{"formula": "SnGeBi₄Te₈", "sg": "P2/m, no. 10", "xc": "DFT (LDA)", "reciprocal of the direction-averaged inverse hole effective mass [m₀]": 0.318}
{"formula": "Sc₂Hf₃N₄", "sg": "P3̄m1, no. 164", "case": "(101̄0)-oriented surface, 11.0 Å film", "xc": "r2SCAN+SOC", "computed band gap [eV]": 0.00}